When trigonal SrCdZnAs2 [P3m1, #156] (+3% (0001) biaxial strain) is calculated with DFT (PBE) (remark: without LO-TO splitting), the highest-frequency Γ mode without LO–TO splitting is 172 cm^-1.

When orthorhombic PdAg5Sn2 [Pmm2, #25] (+1% (100) biaxial strain) is calculated with DFT (PBE), the lattice parameter a is 4.740 Å, the lattice parameter b is 6.029 Å, the lattice parameter c is 5.321 Å, the crystal density is 9.643 g/cm³, the mean nearest-neighbor separation is 2.898 Å and the minimum first-shell coordination distance d_min of Pd is 2.836 Å.

When orthorhombic RhPtO4 [Pmmm, #47] (+2.4% biaxial strain in (001), no Poisson relaxation) is calculated with DFT (PBE), the mean nearest-neighbor separation is 2.018 Å, the minimum first-shell coordination distance d_min of Rh is 1.993 Å and the distance from Rh to its farthest first-shell neighbor is 2.052 Å.

When cubic NdMnO3 [Pm-3m, #221] is calculated with WC (remark: not the ground state), the net spin moment is 1.3 μB per atom.